GaSbS3 in Pnma, free carriers (electrons) by r2SCAN+SOC -> thermopower S with 1e+18 carriers/cm³ at 900 K -609 μV/K, thermopower S with 1e+19 carriers/cm³ at 900 K -412 μV/K, thermopower S with 1e+20 carriers/cm³ at 900 K -223 μV/K, thermopower S with 1e+21 carriers/cm³ at 900 K -79 μV/K
SrBi2ZrO6 in R3, free holes by HSE06+SOC (remark: The holes are so heavy that they may hop rather than move in bands, which the calculation assumes) -> thermopower S with 1e+18 carriers/cm³ at 600 K 785 μV/K, thermopower S with 1e+19 carriers/cm³ at 600 K 587 μV/K, thermopower S with 1e+20 carriers/cm³ at 600 K 388 μV/K, thermopower S with 1e+21 carriers/cm³ at 600 K 186 μV/K